DFT results

According to DFT-PBEsol, the (100) surface of YFe4Si2 in P42/mnm (3.5 Å film) has a density of electronic states g(E) within roughly 0.2 eV on either side of the Fermi level of 0.802 states/eV per atom and a largest on-site spin moment of 2.436 μB. According to r²SCAN+D3(BJ), Sn2Se3 in R-3m has an a-axis lattice constant of 3.988 Å, a lattice constant c of 28.30 Å, a mass density of 6.063 g/cm^3, a mean nearest-neighbour distance of 2.775 Å and an average spacing between neighboring layers of 9.431 Å. At the DFT-r2SCAN level, a (010) slab of Al4InP2As3 in Cm (8.0 Å thick film) shows an electron affinity (EA) of 4.1 eV. According to DFT (LDA), Zr6MoHfO16 in I222 (remark: doubtful: it includes the strain energy of another functional's geometry) has a ΔH_mix relative to HfZr3O8 (C222) and MoZr3O8 (C222) of 3.039 meV per atom. At the r²SCAN+SOC level, the (10-10) surface of LuPtSn in P-62m (19.1 Å film) shows a density of electronic states g(E) within roughly 0.2 eV on either side of the Fermi level of 0.407 states/eV per atom. According to PET-OMat-S (machine-learned potential), a (11-20) slab of FeLaO3 in R-3c (10.9 Å thick film) has a γ_surf of 0.9 J m⁻². At the DFT-HSE06 level, a Pd substitutional on vanadium in scheelite-type VYO4 (1 out of 8) shows an a-axis lattice constant of 5.035 Å, a lattice constant c of 11.16 Å, a mean dopant–neighbour distance over the 4 closest atoms of 1.881 Å and a per-atom volume change ΔV/V0 of 0.317 %. According to DFT-r2SCAN, a (110) slab of Cu4Si in I4/m (11.9 Å thick film) has a calculated bandgap of 0.0 eV. According to r²SCAN+SOC, a (10-10) slab of Zn3ZrY2 in P-3m1 (4.2 Å thick film) (remark: doubtful: it includes the strain energy of another functional's geometry) has a γ_surf of 1.3 J m⁻². According to DFT-r2SCAN, the (010) surface of Pd3Au2Al in Cmmm (12.4 Å film) has a calculated bandgap of 0.0 eV. According to DFT-r2SCAN, RuZrBa2O6 in Fm-3m has a density of electronic states g(E) within roughly 0.4 eV on either side of the Fermi level of 0.249 states/eV per atom, a spin polarisation near the Fermi level of -99.53 % and a largest on-site spin moment of 1.267 μB. At the DFT-HSE06 level, a Cu substitutional on Si in Ga4Ba3Si2 in C2/m (1 out of 6) shows a density of electronic states g(E) within roughly 0.4 eV on either side of the Fermi level of 0.405 states/eV per atom. At the MEAM (force field) level, a (10-10) slab of YMg5 in R32 (6.4 Å thick film) shows a γ_surf of 0.9 J m⁻². When undoped ZnS (8H, P63mc) is measured, the band gap is 3.83 eV. According to r²SCANh, a W substitutional on Zn (site 4 of 4) in 8H-ZnS (1 out of 24) has a calculated width of the largest electronic gap close to EF of 1.929 eV and a calculated energy gap between occupied and unoccupied states of 0.947 eV. At the r²SCAN+rVV10 level, a Nb substitutional on Hf in SnHfSr2O6 in P2_1/c (1 out of 4) shows an energy of substitution of 3.5 eV. At the DFT-r2SCAN level, a neutral Ag vacancy in AgAu3 in Cmmm (32-atom simulation cell) shows a density of electronic states g(E) within roughly 0.4 eV on either side of the Fermi level of 0.264 states/eV per atom. According to DFT-r2SCAN, a thin (001)-oriented layer of Ni6CoHf2 (approximately 12 Å thick, indexed in the ordered unit cell, with Ru on the outermost Ni sites) has a density of electronic states g(E) within roughly 0.2 eV on either side of the Fermi level of 1.003 states/eV per atom. According to PET-MAD-S 1.6 (machine-learned potential), BiSnCdSb in I2_12_12_1 has a G_VRH of 16.88 GPa, a VRH-averaged elastic modulus E of 44.29 GPa, a max. Γ phonon freq. (computed cell) of 174.2 cm⁻¹, a ΔH_mix relative to CdSnBi2 (I-42d) and CdSnSb2 (I-42d) of 2.349 meV per atom, a Poisson's ratio νH in the Hill approximation of 0.311 and an aggregate compressional wave velocity VP of 3.105 km/s. According to DFT-r2SCAN, Hf2V3W4 in Immm has a cell volume per atom of 16 A^3/atom. At the DFT-HSE06 level, a neutral Ga vacancy (next to 2 Ga and 8 Nb) in Sn3Ga3Nb10 in P1 (32-atom simulation cell) shows a density of electronic states g(E) within roughly 0.4 eV on either side of the Fermi level of 0.501 states/eV per atom. According to DFT-HSE06, a (110) slab of GaMn4Hf5 in P4/mmm (4.5 Å thick film) has a density of electronic states g(E) within roughly 0.2 eV on either side of the Fermi level of 0.519 states/eV per atom, a spin polarisation near the Fermi level of -1.29 % and a largest on-site spin moment of 3.898 μB. According to HSE12s, a thin (0001)-oriented layer of Rh3Ta (~11 Å thick, outermost Rh replaced by Cu) has a density of electronic states g(E) within roughly 0.2 eV on either side of the Fermi level of 0.412 states/eV per atom. At the DFT-PBEsol level, a (001) slab of ZrSc4N4 in I4/m (8.9 Å thick film) shows an electron work function of 2.7 eV. According to DFT-HSE06, a (110) slab of ZnCa2O3 in Cmc2_1 (11.2 Å thick film) (remark: doubtful: the cells may differ in a second way, such as a distortion that only some of them made, so their differences needn't come from the stated change) has a calculated minimum direct energy gap of 3.080 eV. At the DFT-PBEsol level, a neutral Cl interstitial in KCdBiCl6 in P312 (27-atom cell, from the pure elements) shows a defect formation enthalpy ΔHf of 0.8 eV. According to PET-OMat-S (machine-learned potential), Fe2Co3PdPt in Cm has a formation enthalpy of 0.0 eV/atom. According to DFT-HSE06, a (11-20) slab of PdEuP in P6_3/mmc (8.2 Å thick film) (remark: doubtful: it includes the strain energy of another functional's geometry) has a γ_surf of 1.2 J m⁻². At the r²SCAN+SOC level, a Na substitutional on Hg in SnHgCu2S2Te2 in Fmm2 (1 out of 4) shows a density of electronic states g(E) within roughly 0.4 eV on either side of the Fermi level of 0.314 states/eV per atom. According to DFT-HSE06, SrZrO3 in Pnma has a calculated width of the largest electronic gap close to EF of 5.327 eV and a calculated energy gap between occupied and unoccupied states of 5.327 eV. At the DFT-PBEsol level, Sn2CdPbSe4 in Pmmm shows a cell volume per atom of 26 A^3/atom. According to PET-OMAD-S+D3(BJ) (machine-learned potential), Al2GaPSb2 in Imm2 has a Debye temperature from elastic constants of 301.6 K. According to DFT (LDA), a (11-20) slab of SnY2C in P6_3/mmc (5.4 Å thick film) (remark: doubtful) has a density of electronic states g(E) within roughly 0.2 eV on either side of the Fermi level of 0.594 states/eV per atom.